{"formula": "NbCo2NiSi5", "sg": "P3m1", "case": "+0.5% uniaxial deformation along [1-100]", "xc": "r2SCAN", "cell parameter a [angstrom]": 3.840, "lattice constant c [angstrom]": 9.516, "ρ_calc [g/cm³]": 5.617, "mean nearest-neighbor separation [angstrom]": 2.316, "distance from silicon to the closest atom in its first coordination shell [angstrom]": 2.274, "maximum first-shell Si–neighbour separation r_max [angstrom]": 2.794}
{"formula": "C10H10Fe", "sg": "P21/c", "case": "at 4 GPa", "xc": "r²SCAN+D3(BJ)", "lowest optical-branch frequency at the BZ center (negative for an imaginary mode) [1/cm]": 69.78}
{"formula": "Nb2SbO7F", "sg": "Cmmm", "case": "+1.5% biaxial strain in the (001) plane", "xc": "LDA", "theoretical smallest direct gap [eV]": 1.692}
{"formula": "chalcopyrite AgGaSe2", "case": "shear strain of +2.25% between the [110] and [001] directions", "xc": "LDA", "remark": "doubtful: the gap is so narrow that the bands may be inverted", "electron effective mass [m₀]": 0.04}
{"formula": "TaNb11", "sg": "Immm", "case": "-1% (010) biaxial strain", "xc": "r2SCAN", "cell parameter a [angstrom]": 4.615, "b-axis lattice constant [angstrom]": 9.507, "lattice constant c [angstrom]": 9.772, "ρ_calc [g/cm³]": 9.319, "mean nearest-neighbor separation [angstrom]": 2.821, "distance from niobium to the closest atom in its first coordination shell [angstrom]": 2.813}
{"formula": "HfSnSe4", "sg": "P-3m1", "case": "+1% (0001) biaxial strain", "xc": "GW (G₀W₀@PBE)", "theoretical smallest direct gap [eV]": 1.627}
{"formula": "Hf2ReS3Se3", "sg": "Cm", "xc": "MACE-MPA-0 (machine-learned potential)", "remark": "doubtful: it includes the strain energy of another functional's geometry", "formation enthalpy [eV/atom]": -0.95}
{"formula": "Ni2Ge", "sg": "P-62m", "case": "+2% biaxial strain in the (0001) plane", "xc": "TPSS", "density of states within about 0.2 eV of the Fermi energy [states/eV per atom]": 0.440}